First-principles data

Q: What does revTPSS give for MoWGe2Si2 (Cm) ((010)-plane biaxial strain: -2%)?
A: The D(E) averaged from about 0.4 eV below to about 0.4 eV above EF is 0.171 states/eV per atom.

Q: What does r²SCAN+D3(BJ) give for WNbS2Se2 (P3m1) (remark: doubtful)?
A: The D(E) averaged from about 0.4 eV below to about 0.4 eV above EF is 0.355 states/eV per atom.

Q: What does DFT (PBEsol) give for NbTaC2 (P-6)?
A: The D(E) averaged from about 0.4 eV below to about 0.4 eV above EF is 0.519 states/eV per atom.

Q: What does DFT-LDA give for ReMo3S4Se4 (P-6m2)?
A: The D(E) averaged from about 0.4 eV below to about 0.4 eV above EF is 0.249 states/eV per atom, the spin polarization P close to the Fermi level is 8.02 % and the largest local spin magnetic moment μ_spin is 0.234 μ_B.